a free-standing (111) film of 5 cation layers cut from cubic (Fm-3m) ZrO2, with 2 × (O replaced by 2 F) on each face per 45 Å² cell by r²SCAN+rVV10 (remark: not checked against measurements; the film left that phase as it relaxed, and what it became depends on the search) → average bond length of surface F bonded to 1 cation 1.89 Å, average Bader charge of surface F bonded to 1 cation -0.66 e, average bond length d_avg of surface F coordinated to 3 metal atoms 2.32 Å, mean net Bader charge of surface F coordinated to 3 metal atoms -0.78 e, average bond length d_avg of surface O coordinated to 3 metal atoms 2.12 Å, mean net Bader charge of surface O coordinated to 3 metal atoms -1.31 e
isolated slab with 6 metal-atom layers built from bulk antipolar Pbca Hf₀.₅Zr₀.₅O₂ in the (100) orientation, indexed on a 10.0 × 5.2 × 5.1 Å cell, Hf and Zr in alternate planes, with 2 HF taken up on each face per 27 Å² cell by r²SCAN+rVV10 (remark: not checked against measurements) → average bond length of surface F bonded to 1 cation 1.93 Å, average Bader charge of surface F bonded to 1 cation -0.71 e, average bond length d_avg of surface O coordinated to 4 metal atoms 2.17 Å, mean net Bader charge of surface O coordinated to 4 metal atoms -1.34 e, average M–OH bond length for surface OH coordinated to 2 cations 2.15 Å, average net charge from Bader analysis of surface OH attached to 2 metal centers -0.66 e